First-principles data

## tetragonal InNb2Hf in P4/mmm, No. 123
r²SCAN results
remark: doubtful
mean Fermi velocity ⟨vF⟩: 2.771 10⁵ m/s

## PbGa2Te4 in Cccm
PET-OMat-S (machine-learned potential) results
average volume per atom: 33 Å³/atom